First-principles data

## α-cristobalite SiO₂(101) surface with 4.9 single silanol groups per nm², band of the O-H stretch of hydrogen-bonded OH bonded to Si (the higher in wavenumber of 2 such; one mode per cell) at the reacting site after the step Hf-O-H* + ZnEt2 → Hf-O-ZnEt* + C2H6 (earlier: HfCl4 binds at O-H and loses Cl as HCl, then H2O replaces the grafted group's Cl with OH, releasing HCl (three times)), 1.6 nm² surface cell
r²SCAN+rVV10 results
remark: such values missed their lab check in r2SCAN+rVV10; the product may have lower forms
harm. freq.: 3493 cm^-1
harmonic wavenumber after deuteration (H → D): 2549 cm^-1